Calculated properties

| Formula | System | Theory | Remark | Result |
|---|---|---|---|---|
| indium zinc oxide (amorphous, 1 In per 5 Zn) | Zn atom (bonded to 3 O; to 4 O without the defect; 1.67 Å from the defect) at an O vacancy (charge 0; the missing O was bonded to 2 In and 2 Zn; nearest metals Zn at 1.7 Å, In at 1.9 Å, In at 2.3 Å, Zn at 2.3 Å and Zn at 2.9 Å) | HSE06 on r2SCAN geometries | such values missed their lab check; a learned potential made the glass; it may ionize in a larger cell | ⁶⁷Zn quadrupolar coupling constant C_Q -15.8 MHz |
| amorphous indium gallium zinc oxide with an atomic ratio of In:Ga:Zn = 5:1:6 | Zn atom (bonded to 4 O; 3.44 Å from the defect) at an O vacancy with one H 2.5 Å away (charge -1; as H on metal; the missing O was bonded to 2 In and 2 Zn; the metals nearest to the vacant site are In at 1.6 Å, In at 1.9 Å, In at 2.5 Å, Zn at 2.5 Å and Zn at 2.8 Å) | HSE06 on r2SCAN geometries | such values missed their lab check; a learned potential made the glass; it may ionize in a larger cell; metals trap two of the electrons, and in HSE06 such forms are almost never as stable as charge +1; includes a lasting rearrangement of the glass; the sign means little, as η is near 1 | ⁶⁷Zn quadrupolar coupling constant C_Q 14.9 MHz |
| amorphous indium gallium zinc oxide with an atomic ratio of In:Ga:Zn = 2:1:1 | Zn atom (bonded to 4 O; 3.30 Å from the defect) at interstitial H (charge -1; as H on metal; nearest metals Ga at 1.6 Å, In at 2.6 Å, Ga at 2.7 Å, Zn at 2.7 Å and Ga at 2.8 Å) | r2SCAN | such values missed their lab check; a learned potential made the glass; usually not the lowest form at this charge | ⁶⁷Zn quadrupolar coupling constant C_Q 14.4 MHz; electric field gradient asymmetry parameter 0.06 |
| amorphous In-Zn oxide (In:Zn = 1:2) | Zn atom (bonded to 4 O; 2.69 Å from the defect) at interstitial H (charge +1; as a hydroxyl; nearest metals Zn at 2.4 Å, Zn at 2.5 Å, Zn at 2.6 Å, Zn at 2.7 Å and In at 2.7 Å) | LAK on r2SCAN geometries | such values missed their lab check; a learned potential made the glass | ⁶⁷Zn quadrupolar coupling constant C_Q 21.0 MHz |